Task: estimate the r²SCAN+rVV10 result for SrTe2 (I4/mcm).
Answer: bulk modulus 37 GPa

Q: What does optB86b-vdW give for Si2Se3 (R-3)?
A: The formation energy is -0.34 eV/atom.

Q: What does r2SCAN give for Sn(PO4)(OH)·H2O (P-1)?
A: The volume is 11.0 Å³/atom.

Task: estimate the r²SCAN+rVV10 result for the (001) surface of Y3Si4 (Cmcm).
Answer: surface energy 1.24 J/m2